With a mean-field microkinetic model on RPBE//rev-vdW-DF2 (worse than guessing on published processes), we obtain for Ir-on-Ir(111) thermal ALD with a CpIr(CH2=CHCH=CH2) half-cycle followed by the H2O2 half-cycle (doses: 10 Pa for 2 s then 100 Pa for 10 s, with 5 s purges) (remark: this model missed its lab check; the model has no sink for the precursor's carbon, so any that stays limits growth; etching; that may be false, as this functional puts deposition too far uphill; etching may be this functional's error) a net growth per cycle (GPC) of Ir at 100 °C of -0.36 atoms/nm², a net growth per cycle (GPC) of Ir at 200 °C of -8.8 atoms/nm², a net growth per cycle (GPC) of Ir at 300 °C of -62 atoms/nm² and a net growth per cycle (GPC) of Ir at 400 °C of -220 atoms/nm².